Calculated properties

Task: estimate the OFR2 result for Heusler Fe2MnAl [Fm-3m].
Answer: calculated density 7.30 g/cm^3

Q: What does r2SCAN meta-GGA give for LiCa3RuO6 [R-3c]?
A: The calculated density is 4.11 g/cm^3, the E_hull (compound itself excluded from the hull) is -31 meV per atom and the crystal binding energy relative to isolated atoms is 5.35 eV/atom.

Task: estimate the r2SCAN+U result for Ca2V3O8 [C2/m].
Answer: calculated density 3.83 g/cm^3 and E_hull (compound itself excluded from the hull) 23 meV per atom

Q: What does r2SCAN+rVV10 give for actinium phosphide [P63/mmc]?
A: The calculated density is 5.73 g/cm^3, the E_hull (compound itself excluded from the hull) is 261 meV per atom and the crystal binding energy relative to isolated atoms is 5.18 eV/atom.

Q: What does r2SCAN meta-GGA give for Ca3SbN [Pm-3m]?
A: The calculated density is 3.73 g/cm^3, the E_hull (compound itself excluded from the hull) is -130 meV per atom and the crystal binding energy relative to isolated atoms is 4.02 eV/atom.

Task: estimate the r2SCAN meta-GGA result for CaLaMgTaO6 [Pc].
Answer: calculated density 6.48 g/cm^3, E_hull (compound itself excluded from the hull) -22 meV per atom and crystal binding energy relative to isolated atoms 6.66 eV/atom

Task: estimate the r2SCAN meta-GGA result for L12 Ni3Pt.
Answer: calculated density 12.96 g/cm^3, E_hull (compound itself excluded from the hull) -10 meV per atom, crystal binding energy relative to isolated atoms 5.00 eV/atom and Fermi-level density of states 1.29 per eV per atom

Q: What does r2SCAN meta-GGA give for Cr2TiSe4 [Cm]?
A: The calculated density is 5.46 g/cm^3, the E_hull (compound itself excluded from the hull) is 17 meV per atom, the crystal binding energy relative to isolated atoms is 4.10 eV/atom and the Fermi-level density of states is 0.25 per eV per atom.

Q: What does r2SCAN meta-GGA give for Pd5InSi [P4/mmm]?
A: The calculated density is 10.23 g/cm^3, the E_hull (compound itself excluded from the hull) is -18 meV per atom, the crystal binding energy relative to isolated atoms is 4.55 eV/atom and the Fermi-level density of states is 0.27 per eV per atom.

Q: What does r2SCAN meta-GGA give for A-site-ordered perovskite BiCu3Mn4O12?
A: The calculated density is 6.99 g/cm^3, the E_hull (compound itself excluded from the hull) is 17 meV per atom, the crystal binding energy relative to isolated atoms is 4.61 eV/atom and the Fermi-level density of states is 0.20 per eV per atom.

Task: estimate the r2SCAN+rVV10 result for SbS [P-3m1].
Answer: calculated density 4.95 g/cm^3, E_hull (compound itself excluded from the hull) 79 meV per atom, crystal binding energy relative to isolated atoms 3.12 eV/atom and Fermi-level density of states 0.04 per eV per atom

Task: estimate the r2SCAN+rVV10 result for Bi6WO12 [R-3].
Answer: calculated density 9.38 g/cm^3, E_hull (compound itself excluded from the hull) 16 meV per atom and crystal binding energy relative to isolated atoms 4.64 eV/atom

Q: What does rev-vdW-DF2 give for silicon monoselenide [Pnma]?
A: The calculated density is 4.13 g/cm^3, the E_hull (compound itself excluded from the hull) is 148 meV per atom and the Fermi-level density of states is 0.03 per eV per atom.

Task: estimate the r2SCAN meta-GGA result for cubic magnesium germanide.
Answer: calculated density 3.12 g/cm^3, E_hull (compound itself excluded from the hull) -101 meV per atom and crystal binding energy relative to isolated atoms 2.79 eV/atom
Measurements on it find a density of 3.09 g/cm³ (298 K).

Task: estimate the r2SCAN meta-GGA result for MgCuAs [F-43m].
Answer: calculated density 5.35 g/cm^3, E_hull (compound itself excluded from the hull) 52 meV per atom, crystal binding energy relative to isolated atoms 3.22 eV/atom and Fermi-level density of states 0.02 per eV per atom

Task: estimate the r2SCAN meta-GGA result for quadruple perovskite AgCu3V4O12.
Answer: calculated density 6.05 g/cm^3, E_hull (compound itself excluded from the hull) 63 meV per atom and crystal binding energy relative to isolated atoms 5.22 eV/atom

Q: What does r2SCAN meta-GGA give for Ba2Pd3Si5 [Ibam]?
A: The calculated density is 6.14 g/cm^3, the E_hull (compound itself excluded from the hull) is 62 meV per atom, the crystal binding energy relative to isolated atoms is 4.55 eV/atom and the Fermi-level density of states is 0.40 per eV per atom.

Q: What does r2SCAN+rVV10 give for CsBrF4 [Immm]?
A: The calculated density is 4.26 g/cm^3, the E_hull (compound itself excluded from the hull) is -60 meV per atom and the crystal binding energy relative to isolated atoms is 2.77 eV/atom.

Q: What does r2SCAN meta-GGA give for Tb2Rh3Ga5 [Ibam]?
A: The calculated density is 9.17 g/cm^3, the E_hull (compound itself excluded from the hull) is -33 meV per atom and the Fermi-level density of states is 0.38 per eV per atom.

Q: What does r2SCAN meta-GGA give for Sr2(O2)F2 [C2/m]?
A: The calculated density is 4.38 g/cm^3, the E_hull (compound itself excluded from the hull) is 22 meV per atom and the crystal binding energy relative to isolated atoms is 4.98 eV/atom.

Q: What does r2SCAN meta-GGA give for Ra2NF [R-3m]?
A: The calculated density is 7.94 g/cm^3, the E_hull (compound itself excluded from the hull) is 26 meV per atom and the crystal binding energy relative to isolated atoms is 3.90 eV/atom.

Q: What does r2SCAN meta-GGA give for AlGeO3 [P-31m]?
A: The calculated density is 4.21 g/cm^3, the E_hull (compound itself excluded from the hull) is 19 meV per atom and the crystal binding energy relative to isolated atoms is 5.66 eV/atom.

Task: estimate the r2SCAN meta-GGA result for Ni4Ir [I4/m].
Answer: calculated density 12.43 g/cm^3, E_hull (compound itself excluded from the hull) 13 meV per atom, crystal binding energy relative to isolated atoms 5.14 eV/atom and Fermi-level density of states 1.25 per eV per atom

Task: estimate the r2SCAN meta-GGA result for CaSc4O6 [Cmcm].
Answer: calculated density 4.11 g/cm^3, E_hull (compound itself excluded from the hull) 50 meV per atom, crystal binding energy relative to isolated atoms 6.67 eV/atom and Fermi-level density of states 0.32 per eV per atom

Q: What does r2SCAN meta-GGA give for CaRuO4 [Pbcn]?
A: The calculated density is 4.32 g/cm^3, the E_hull (compound itself excluded from the hull) is 3 meV per atom and the crystal binding energy relative to isolated atoms is 5.11 eV/atom.

Task: estimate the r2SCAN meta-GGA result for Fe3Au [P4/mmm].
Answer: calculated density 11.25 g/cm^3, E_hull (compound itself excluded from the hull) 71 meV per atom, crystal binding energy relative to isolated atoms 4.28 eV/atom and Fermi-level density of states 0.70 per eV per atom

Task: estimate the r2SCAN+rVV10 result for germanium ditelluride [I-42d].
Answer: calculated density 5.36 g/cm^3, E_hull (compound itself excluded from the hull) 25 meV per atom and crystal binding energy relative to isolated atoms 3.04 eV/atom

Q: What does r2SCAN meta-GGA give for SrCuF4 [I4/mcm]?
A: The calculated density is 4.45 g/cm^3, the E_hull (compound itself excluded from the hull) is -11 meV per atom and the crystal binding energy relative to isolated atoms is 4.59 eV/atom.

Task: estimate the r2SCAN meta-GGA result for stannite-type copper zinc silicon sulfide.
Answer: calculated density 4.05 g/cm^3, E_hull (compound itself excluded from the hull) -12 meV per atom and crystal binding energy relative to isolated atoms 3.89 eV/atom
When Cu2ZnSiS4 (wurtz-stannite, Pmn21) is measured, the density is 3.968 g/cm³ (300 K, X-ray).

Task: estimate the r2SCAN+U+rVV10 result for alpha-copper metavanadate [P-1].
Answer: calculated density 4.51 g/cm^3 and E_hull (compound itself excluded from the hull) -18 meV per atom

Task: estimate the r2SCAN+rVV10 result for Mg2HgZn2Se5 [I-4m2].
Answer: calculated density 5.13 g/cm^3, E_hull (compound itself excluded from the hull) 29 meV per atom and crystal binding energy relative to isolated atoms 3.07 eV/atom

Task: estimate the r2SCAN meta-GGA result for magnesium scandium sulfide [Fd-3m].
Answer: calculated density 2.66 g/cm^3, E_hull (compound itself excluded from the hull) -14 meV per atom and crystal binding energy relative to isolated atoms 5.15 eV/atom